CaAuSb (P6<sub>3</sub>/mmc), holes in the valence band by r²SCAN + SOC (remark: The undoped crystal's own electrons and holes change the coefficient by 10 μV/K or more up to 10²⁰ per cm³ at 300 K, up to 10²⁰ at 600 K and up to 10²⁰ at 900 K, and the second set's often at heavier doping and lower temperature too. Those values, of which some even have their sign reversed, hang on the overlap, and on giving electrons and holes the same relaxation time. r2SCAN can close a real gap) → maximum PF/τ at room temperature 4.1 ×10¹⁰ W/(m K² s), maximum PF/τ at 600 K 6.6 ×10¹⁰ W/(m K² s), maximum PF/τ at 900 K 14 ×10¹⁰ W/(m K² s)